Computed values

According to HSE06, an O vacancy with added 2 H near the interface of Al2O3 on Si(001) (0.2 Å into the amorphous Al2O3 from interface 1, the upper (001) face of Si against Al2O3) (remark: one site in one model; the passivant doesn't stay bonded at the defect; includes a wider rearrangement of the stack; its depth differs with its charge; not checked against measurements) has a binding energy (positive if bound) relative to 2 separate atoms of interstitial H 6.4 Å into the amorphous Al2O3 (Fermi level at the VBM of Si) of -0.05 eV.